DFT results

According to DFT (PBEsol), Al diffusion along the Mo(110)/Ti-terminated TiN(111) coincidence interface (14:13 supercell match, relative rotation 0.8°, with the strain (0.2% and -2.7%) applied to TiN) (remark: the same calculation in r2SCAN missed its lab check; an idealized interface) has a vacancy-mediated migration barrier of substitutional Al on Mo sites along [-111], as an Al–vacancy pair of 1.39 eV and a vacancy-mediated migration barrier of substitutional Al on Mo sites along [1-12], as an Al–vacancy pair of 1.39 eV.